First-principles data

With r2SCAN, we obtain for Cd$_{2}$SeTe (010) (Pmn2$_{1}$, #31) (film 8.9 angstroms in thickness) a mean nearest-neighbor separation of 2.677 Å, a separation of the film's two opposite outermost atomic planes of 7.175 Å and a shortest nearest-neighbor distance of 2.609 Å.

With SOGGA, we obtain for the K$_\text{Ba}$ defect in BiPtBa (P$\bar{6}$m2, #187) (1 of 8 replaced) an energy of substitution of 1.88 eV.

Calculations on Pb$_{3}$S$_{2}$Se (P2$_{1}$/m, #11) with PBEsol yield an E$_{form}$ of -0.54 eV per atom.

With PBEsol, we obtain for Zn$_{2}$CuAg (11$\bar{2}$0) (R$\bar{3}$m, #166) (film 8.2 angstroms in thickness) a mean nearest-neighbor separation of 2.523 Å, a separation of the film's two opposite outermost atomic planes of 7.142 Å and a shortest nearest-neighbor distance of 2.412 Å.